Computed values

orthorhombic AuMg₂Ca (Cmcm), (010)-oriented surface, top layer Ca, then 2 Mg | r²SCAN | work function: 2.72 eV
hexagonal Sn₃Zr₅Si (P6₃/mcm), (0001)-oriented surface, top layer Zr₂Si, then Zr₃Sn₃ | r²SCAN | work function: 3.08 eV